When a manganese-on-titanium substitution in anti-CdI2-type Ti$_2$O (1-in-18 replacement) is calculated with PBEsol+DMFT, the maximum long-time d-shell magnetic moment in the paramagnetic phase is 4.180 μB and the max. instantaneous d moment is 4.300 μB.